Simulation summary

Crystal	Space group	System	Theory	Remark	Result
O-deficient, Sc-doped monoclinic ZrO$_{2}$ (P21/c), 6.25% of cation sites holding Sc and 1.56% of O sites empty for charge neutrality	-	epitaxially strained to the (001) plane of the polar phase at -3% biaxial strain, in its own lowest-energy orientation, single Zr$_{30}$Sc$_{2}$O$_{63}$ SQS	HSE06 on r2SCAN+rVV10 geometries	not checked against measurements	calculated energy band gap (counting any defect levels) 5.1 eV
CH$_{2}$C(CH)O* dissociation into CH$_{2}$CO* and CH* on Ir(111)	-	-	r2SCAN+rVV10//rev-vdW-DF2	not checked against measurements	ΔE of reaction with adsorbates at infinite separation -0.99 eV
4H-SiC	P63mc	Au on C's site, 4H polytype, hexagonal (h) C site, charge +3, no free-carrier scattering, 1e20 defects/cm³, 300 K, relaxation-time approximation	HSE06 (partly with r2SCAN force constants) + T-matrix and Boltzmann transport	the same calculation in r2SCAN missed its lab check on dopants that give free carriers; the defect's scattering is probably a little low; from a small supercell, whose images affect the defect strongly	frequency below which phonons carry 50% of the heat 5.4 THz; phonon mean free path at 50% cumulative thermal conductivity 180 nm
amorphous InGaZnO4 (cooled at 3 K/ps)	-	Zn atom (bonded to 5 O; 3.05 Å from the defect) at interstitial H (charge -1; as H on metal; nearest metals Zn at 1.7 Å, In at 2.0 Å, Ga at 2.4 Å, Zn at 3.0 Å and Ga at 3.1 Å)	r2SCAN meta-GGA	such values missed their lab check; a learned potential made the glass; usually not the lowest form at this charge	C_Q(⁶⁷Zn) 12.3 MHz; electric field gradient asymmetry parameter 0.80
indium(III) arsenide	F$\bar{4}$3m	germanium on an arsenic site at a coherent twin boundary (CTB) on (111), rotation twin, q = -1	HSE06 on r2SCAN geometries	not checked against measurements	dopant segregation energy at the site closest to the fault plane, taken from the side of the polar fault with the lower dopant energy, negative values meaning segregation is favored 0.020 eV; dopant segregation energy at the most favorable site near the fault, taken from the side of the polar fault with the lower dopant energy, negative values meaning segregation is favored 0.007 eV
Pca2₁ ZrO$_{2}$ with 3.12% Co on cation sites, compensated by vacancies on 1.56% of O sites	-	fully relaxed Zr$_{31}$CoO$_{63}$ supercell, one special quasi-random structure	r2SCAN+rVV10	-	effective coordination number (ECN) of Co 5.4; average bond length l$_{av}$ of Co 2.108 Å; effective coordination number (ECN) of Zr 6.7; average bond length l$_{av}$ of Zr 2.143 Å; effective coordination number (ECN) of O 3.4; average bond length l$_{av}$ of O 2.141 Å
amorphous In-Ga-Zn-O (In:Ga:Zn = 1:3:2)	-	O atom (bonded to 2 In and 1 Ga; 3.48 Å from the defect) at interstitial H (charge -1; as a hydroxyl; nearest metals Zn at 2.2 Å, Ga at 2.5 Å, Ga at 2.7 Å, In at 2.8 Å and Ga at 3.0 Å)	LAK on r2SCAN geometries	such values missed their lab check; a learned potential made the glass; it may ionize in a larger cell; metals trap two of the electrons, and in HSE06 such forms are almost never as stable as charge +1; includes a lasting rearrangement of the glass	¹⁷O quadrupole coupling C_Q (eQV_zz/h) 4.95 MHz
aqueous-phase reaction of OH⁻ with the hydrogen-terminated Si10 cage that cleaves the Si(OH)$_{2}$-Si bond at an edge site representing the (100) surface	-	plus 3 explicit H2O, etchant conc. 1 M, proceeding associatively	ωB97M-V/C-PCM//B3LYP-D4	this method missed its lab check	Gibbs energy change ΔG for forming the prereaction complex from the separated reactants at 25 °C -24.3 kJ/mol; relative Gibbs energy of TS1 (Si-O formation, 25 °C, separated reactants taken as zero) 29.6 kJ/mol; free energy of intermediate 1 (adduct) at 25 °C with respect to the separated reactants -4.2 kJ/mol; ΔG(IM2) relative to isolated reactants (bond cleaved, new group on central atom, T = 25 °C) -49.2 kJ/mol; ΔG‡ for H transfer via TS3 measured from the separated reactants at 25 °C -28.7 kJ/mol; ΔG$_{PC}$ relative to isolated reactants (T = 25 °C) -104.0 kJ/mol
tantalum metal	Im$\bar{3}$m	uniaxial deformation normal to the (100) planes, Poisson effect suppressed	DFT (PBEsol)	-	true stress at 1.2% tensile strain 3.30 GPa; true stress at 3% tensile strain 7.80 GPa; true stress at 6% tensile strain 14.2 GPa; true stress at 9% tensile strain 19.4 GPa; true stress at 12% tensile strain 23.5 GPa; true stress at 15% tensile strain 26.9 GPa
cobalt disilicide	Fm$\bar{3}$m	Co_Si-V_Si pair	RPBE	the same calculation in r2SCAN missed its lab check on diffusion in compounds; its lowest form is 2 × Si vacancy plus Co interstitial; a lower path may exist	E$_{mig}$ 1.76 eV; sum of defect formation energy and migration barrier, stoichiometric crystal at 300 °C 5.65 eV; saddle-point energy relative to the unreconstructed defect 1.43 eV
N on O's site in amorphous In-Ga-Zn oxide (In:Ga:Zn = 1:4:1)	-	at an O site originally bonded to Ga at 1.83 Å, Ga at 1.87 Å, Ga at 1.97 Å, Fermi level at the conduction band minimum, against ½N2 and ½O2	DD-PBE0	a learned potential made the glass; not checked against measurements, and a related check on crystals missed; one site in one model	defect formation energy, q = +1 6.70 eV; defect formation energy, q = -1 3.11 eV
transition state of the gas-phase reaction Hf(CH3O)(MeCp)2(CH3) + C6H5OH → Hf(OC6H5)(CH3O)(MeCp)2 + CH4	-	singlet path; second reactant: a molecular model of a phenolic hydroxyl; surface modeled: an oxidised carbon mask, or a resist	ωB97X-D3(BJ)	-	interatomic distance R(Hf-C) of the cleaving bond 2.47 Å; MBO of the breaking Hf–C bond 0.67; interatomic distance R(H-O) of the cleaving bond 1.16 Å; MBO of the breaking H–O bond 0.45; Hf-O distance (forming bond) 2.45 Å; Mayer bond order of the forming Hf-O bond 0.30
hydroxylated monoclinic ZrO2(-111), with 4.5 bridging OH per nm²	-	reaction O-H* + MoO2Cl2 → O-MoO2Cl* + HCl at a full inhibitor layer of bis(dimethylamino)dimethylsilane (bound by SiMe2(NMe2)2 + H* → SiC4H12N* + C2H7N; 2.3 per nm²), 1.33 nm² cell	HSE06-D3(BJ)//r2SCAN+rVV10	not checked against measurements; an unconfirmed saddle; the reference layer relaxed to a lower form	transition-state energy relative to the separated reactants 1.25 eV; transition-state energy relative to the adsorbed state 1.71 eV; change in transition-state energy due to the inhibitor (inhibited − uninhibited, most favorable site on each) 3.58 eV
rutile TiO2 with 2 Al for Ti and 1 O vacancy in 8 formula units	-	lowest arrangement found, (110) film clamped to the lattice of IrO2, space group Cm, the ideal rutile cell's axes a ≤ b	DFT-LDA	not checked against measurements; undoped rutile TiO2 comes out much too soft; includes local shifts around the defects	polar displacement parallel to a averaged over titanium sites 0.030 Å; mean Ti polar displacement ⟨u$_{b}$⟩ 0.030 Å; mean polar off-centring of titanium along the c axis 0.150 Å
the gas-phase dissociative electron attachment e⁻ + ZnEt2(SMe2) → ZnEt(SMe2) + C2H5⁻	-	-	ωB97M-V//ωB97X-D3(BJ)	not checked against measurements	thermochemical threshold at 0 K 3.14 eV
gaseous ZrF3Cl	-	name: chlorotrifluorozirconium	PBE0-D3(BJ)//ωB97X-D3(BJ)	-	VIE 12.47 eV